{"compound": "wurtzite AlN with In on 33.3% of the cation sites", "system": "(0001) film at -1% biaxial strain, one quasi-random Al32In16N48 cell, single domain", "method": "PBEsol", "remark": "the same calculation in r2SCAN+rVV10 missed its lab check", "piezoelectric strain coefficient d33,f of a clamped thin film, normal to the film plane [pm/V]": 3.39}
{"compound": "amorphous In-Ga-Zn oxide (In:Ga:Zn = 2:1:1)", "system": "In atom (bonded to 6 O at 2.04 to 2.34 Å), defect-free, quenched sample 4", "method": "r2SCAN", "remark": "such values missed their lab check, which had only other elements; a learned potential made the glass; the sign means little, as η is near 1", "¹¹⁵In NMR quadrupolar coupling parameter C_Q [MHz]": 156, "quadrupolar asymmetry parameter ηQ": 0.94}
{"compound": "α-cristobalite SiO2(101) with 4.9 F per nm², after replacing 1.2 O per nm² by 2 F each", "system": "reaction O(surface) + F2(g) → 2 F(surface) + 1/2 O2(g), 1.63 nm² cell", "method": "rev-vdW-DF2//r2SCAN+rVV10", "remark": "not checked against measurements", "integral reaction energy at this coverage, averaged from zero coverage [eV]": -3.74}
{"compound": "a-HfO2 with 6.7 OH/nm²", "system": "reaction O-H* + AlMe2(OiPr) → O-AlMe(OiPr)* + CH4 (first ligand exchange), 1.19 nm² cell", "method": "transition-state theory on r2SCAN+rVV10", "remark": "this method missed its lab check on barriers; one patch of a glass that a learned potential made", "log10 of the rate constant in s⁻¹ from the adsorbed state at 100 °C": 3.0, "log10 of the rate constant in s⁻¹ from the adsorbed state at 200 °C": 4.9, "log10 of the rate constant in s⁻¹ from the adsorbed state at 300 °C": 6.1, "log10 of the rate constant in s⁻¹ from the adsorbed state at 400 °C": 6.9}
{"compound": "the gas-phase dissociative ionization e⁻ + MgCl(OH) → MgCl + OH⁺ + 2 e⁻", "method": "ωB97M-V//ωB97X-D3(BJ)", "remark": "not checked against measurements", "thermodynamic threshold energy at 0 K [eV]": 17.63}
{"compound": "Cu–Pd pair (neutral atoms, isolated)", "system": "lowest electronic state found, relative to the separate atoms", "method": "scalar-relativistic PBE0", "remark": "not checked against measurements", "interatomic potential energy U(r) at r = 0.3 Å [eV]": 8411.3, "interatomic potential energy U(r) at r = 0.35 Å [eV]": 5649.0, "interatomic potential energy U(r) at r = 0.4 Å [eV]": 3914.7, "interatomic potential energy U(r) at r = 0.45 Å [eV]": 2813.7, "interatomic potential energy U(r) at r = 0.5 Å [eV]": 2050.6, "interatomic potential energy U(r) at r = 0.6 Å [eV]": 1066.2}
{"compound": "pristine Ru(0001)", "system": "(cyclopentadienyl)trimethoxohafnium adsorbed on a full inhibitor layer of acetic acid (bound by AcOH → C2H3O2* + ½ H2; 7.6 per nm²), less one molecule per cell,, 1.57 nm² cell", "method": "transition-state theory on optB88-vdW//r2SCAN+rVV10", "remark": "not checked against measurements; with estimated vibrations", "Arrhenius activation energy of molecular desorption at 250 °C [eV]": 0.85, "lg(k_des/s⁻¹), molecular desorption, T = 150 °C": 8.2, "lg(k_des/s⁻¹), molecular desorption, T = 250 °C": 10.2, "lg(k_des/s⁻¹), molecular desorption, T = 350 °C": 11.5}
{"compound": "BaMgSi", "space_group": "P4/nmm", "system": "r2SCAN structure", "method": "LAK", "remark": "its Fermi surface is small, so slight doping could change this greatly", "(ρ₀λ)_a, constant mean free path [×10⁻¹⁶ Ω m²]": 151, "ρ₀λ product along c (constant mean free path approximation) [×10⁻¹⁶ Ω m²]": 344, "resistivity scaling figure of merit ρλ (constant-λ approximation, from orientation-averaged σ) [×10⁻¹⁶ Ω m²]": 185}
{"compound": "Ti2ReB2", "space_group": "P4/mbm", "system": "r2SCAN structure", "method": "r2SCAN", "(ρ₀λ)_a, constant mean free path [×10⁻¹⁶ Ω m²]": 29.2, "ρ₀λ product along c (constant mean free path approximation) [×10⁻¹⁶ Ω m²]": 10.6, "resistivity scaling figure of merit ρλ (constant-λ approximation, from orientation-averaged σ) [×10⁻¹⁶ Ω m²]": 18.4}
{"compound": "the reaction CH3NCH* → CH3NC* + H* on Sc/Si-terminated ScSi(010) (axes c < a < b)", "method": "rev-vdW-DF2", "remark": "this method missed its lab check", "forward activation barrier from the adsorbed reactant [eV]": 0.80}
{"compound": "clean Si(001)-(2×1) surface", "system": "reaction Si3H8(g) → SiH(SiH3)2* + H* (dissociative adsorption) at neighbouring atoms of two dimers in one row (bare Ge and bare Ge), 2.36 nm² cell", "method": "r2SCAN+rVV10", "remark": "not checked against measurements", "adsorption energy before reaction (negative if bound) [eV]": -0.71}
{"compound": "Si2N2O", "space_group": "Cmc21", "system": "Al on Si's site, charge +1, spin 1, about C1 symmetry, nucleus: Al with 1 O at 1.67 Å and 3 N at 1.79 to 1.90 Å, part of the defect, 1.88 Å from the atom with the most spin", "method": "DD-PBE0 on HSE06 geometries", "remark": "the isotropic part lacks core polarization", "²⁷Al isotropic hyperfine coupling constant [MHz]": -24.8, "²⁷Al dipolar hyperfine coupling b (A∥ = a_iso + 2b) [MHz]": -0.42}
{"compound": "bare Si(100) p(2×2) surface with tilted dimers", "system": "C atom (in C2H5; bonded to 2 H and C, and to Si of the surface) of reacted AlEt3 (split into C4H10Al (on Si) and C2H5 (on Si)), coverage 0.85 per nm²", "method": "HSE06 ΔSCF on r2SCAN+rVV10 geometries", "remark": "its lab check passed, but had no case like this; other products may be lower", "binding energy Eb of the carbon 1s level with respect to the vacuum level of the surface without adsorbates (calibrated to one measured line) [eV]": 288.97}
{"compound": "a-Al2O3 (7.2 OH/nm²)", "system": "reaction O-H* + WF6 → O-WF5* + HF at a full inhibitor layer of aniline (bound by aniline + OH* → C6H6N* + H2O; 4.5 per nm²), 1.11 nm² cell", "method": "rev-vdW-DF2//r2SCAN+rVV10", "remark": "not checked against measurements; a higher saddle may lie on the way; an unconfirmed saddle; one patch of a glass that a learned potential made; the slab has a lower form", "ETS − E(separated reactants) [eV]": 2.47, "ΔE‡ (from the adsorbed state) [eV]": 2.73, "ΔE‡ shift of the TS level by the inhibitor (inhibited − uninhibited, best site on each) [eV]": 2.94}
{"compound": "Cu", "space_group": "Fm-3m", "system": "in hydrostatic tension", "method": "RPBE", "hydrostatic stress σh (tension positive) at 0.8% average linear strain [GPa]": 2.72, "hydrostatic stress σh (tension positive) at 2% average linear strain [GPa]": 6.24, "hydrostatic stress σh (tension positive) at 4% average linear strain [GPa]": 10.7, "hydrostatic stress σh (tension positive) at 6% average linear strain [GPa]": 13.7, "hydrostatic stress σh (tension positive) at 8% average linear strain [GPa]": 15.7, "hydrostatic stress σh (tension positive) at 10% average linear strain [GPa]": 16.9}
{"compound": "Ti(CH3C(CH3)O) adsorbed on Si-terminated C54-TiSi2(111)", "method": "RPBE//rev-vdW-DF2", "remark": "the same calculation in rev-vdW-DF2 missed its lab check", "formation energy relative to Ti(s), CH4(g), H2O(g) and H2(g) [eV]": 1.69}